Computed values

SevenNet-l3i5 (machine-learned potential) predicts that HfTiSbP [P63mc] has an atomic volume of 19 Å³ per atom.

As measured, GaSb (zincblende, F-43m) has a density of 5.62 g/cm³. GGA-PBE predicts that 2H-gallium antimonide has a density of 5.302 g/cm3, an avg. NN distance rNN of 2.687 Å, a lattice constant a of 4.380 Å, a unit-cell parameter c of 7.220 Å and a mean distance d_avg of the 4 nearest atoms from the Ga site of 2.691 Å.

rSCAN predicts that Ag1 Cu1 Si4 Zr2 [P-4m2] has a DOS within ~0.2 eV of EF of 0.379 states/eV per atom.

GW (G0W0 from PBE) gives alpha-cristobalite-like carbon dioxide (-3.6% biaxial strain in the (001) plane, other dimensions held) a calculated E_gap of 9.7 eV.